Simulation summary

With r²SCAN, we obtain for Ru2VGa(331) surface (Fm-3m) a work function of 4.36 eV.
Calculations on the (111) surface of TiGaGe (Cmcm) with r²SCAN yield a work function of 4.21 eV.
With r²SCAN, we obtain for LaMg4Al2(211) surface (P4_2/mnm) a work function of 3.65 eV.
Calculations on Pd9ZnSb2(111) surface (P4/mmm) with r²SCAN yield a work function of 4.52 eV.
With r²SCAN, we obtain for SrLaNi8B2(11-22) surface (P6/mmm) (spin polarisation off) a work function of 3.43 eV.
With r²SCAN, we obtain for Mg4Hg(110) surface (I4/m) a work function of 3.78 eV.
Calculations on the (112) surface of YZr2N3 (I4/mmm) with GGA-PBEsol yield a work function of 2.08 eV.
Calculations on BaAu2In2(111) surface (Pnma) with r²SCAN yield a work function of 3.21 eV.
Calculations on the (023) surface of Zr3FeN (Cmcm) with r²SCAN yield a work function of 3.82 eV.
With LDA, we obtain for the (121) surface of V2C (Pbcn) a work function of 4.83 eV.
With r²SCAN, we obtain for Ta3B2(310) surface (P4/mbm) a work function of 4.26 eV.
Calculations on HfZr4N(10-1) surface (C2/c) with r²SCAN yield a work function of 3.21 eV.
Calculations on LaPd2Sb2(100) surface (P4/nmm) with r²SCAN yield a work function of 4.15 eV.
With r²SCAN, we obtain for TiBe12(111) surface (I4/mmm) a work function of 4.76 eV.
With r²SCAN, we obtain for the (10-10) surface of NaMo3S3 (P63/m) a work function of 3.72 eV.
With r²SCAN, we obtain for V3Ru4Si(01-18) surface (R-3m) a work function of 4.66 eV.
With r²SCAN, we obtain for ZrMn2(0001) surface (P6_3/mmc) a work function of 3.25 eV.
Calculations on Cu3Si(0001) surface (P6_3/mmc) with r²SCAN yield a work function of 4.90 eV.
Calculations on Heusler Co2MnSi(210) surface (Fm-3m) with r²SCAN yield a work function of 4.23 eV.
Calculations on MoB3(01-15) surface (R-3m) with r²SCAN yield a work function of 4.21 eV.
Calculations on Mn5GeSi2(110) surface (Cmcm) with r2SCAN+rVV10 yield a work function of 4.82 eV.
Calculations on the (001) surface of Hf2NbIn (Cmcm) with r2SCAN+rVV10 yield a work function of 4.37 eV.
Calculations on Sc2Zr3Ge4(001) surface (P2_1/c) with r²SCAN yield a work function of 3.59 eV.
With r²SCAN, we obtain for MnP-type PdSn(011) surface a work function of 4.43 eV.
Calculations on Cu5Si2(111) surface (C2/m) with r²SCAN yield a work function of 4.69 eV.
Calculations on ZrRhZn(001) surface (Cmcm) with r²SCAN yield a work function of 4.11 eV.
With r²SCAN, we obtain for NaPd3S4(310) surface (Pm-3n) a work function of 4.83 eV.
With r²SCAN, we obtain for BaAu2Bi2(11-2) surface (P2_1/m) a work function of 3.72 eV.
With r²SCAN, we obtain for Co3GaPb2(30-31) surface (P6/mmm) a work function of 4.11 eV.
Calculations on NbBe4(102) surface (I4/mmm) with r²SCAN yield a work function of 4.78 eV.
Calculations on MgRu2Sb(331) surface (Fm-3m) with GGA-PBEsol yield a work function of 4.23 eV.
Calculations on the (0001) surface of Zr6O2N (P-31m) with r²SCAN yield a work function of 3.83 eV.